harmonic transition-state theory on optB88-vdW//rev-vdW-DF2 predicts that the surface reaction cyclo[CH(CH$_3$)CH$_2$CH$_2$CH$_2$CH$_2$](ads) → cyclo[C(CH$_3$)CH$_2$CH$_2$CH$_2$CH$_2$](ads) + H(ads) on Ir(111) (remark: the same calculation in rev-vdW-DF2 missed its lab check on barriers) has a log₁₀ of the forward rate constant k$_f$ (s⁻¹) at 200 °C of 3.7, a log₁₀ of the forward rate constant k$_f$ (s⁻¹) at 300 °C of 5.2, a log₁₀ of the forward rate constant k$_f$ (s⁻¹) at 400 °C of 6.3, a log10 of the backward rate constant in site⁻¹ s⁻¹ at 300 °C and unit coverages of 6.2 and a log10 of the reactive sticking coefficient at 300 °C of -3.8.

harmonic transition-state theory on r2SCAN+rVV10//rev-vdW-DF2 gives CH$_3$OH* → CH$_3$O* + H* on Mo(110) precovered with 6.2 Br/nm² (A = 1.12 nm²) (remark: the same calculation in rev-vdW-DF2 missed its lab check on clean surfaces' barriers) a log₁₀ of the forward rate constant k$_f$ (s⁻¹) at 200 °C of 10.2, a log₁₀ of the forward rate constant k$_f$ (s⁻¹) at 300 °C of 10.8, a log₁₀ of the forward rate constant k$_f$ (s⁻¹) at 400 °C of 11.2 and a log10 of the backward rate constant in site⁻¹ s⁻¹ at 300 °C and unit coverages of -2.3.